First-principles data

Calculations on Fe4B3 (C2/c) with PET-OMat-S (machine-learned potential) yield a volume of 9 Å^3/atom.
Calculations on Fe3Ni2 (R-3m) with PBEsol yield a volume of 11 Å^3/atom.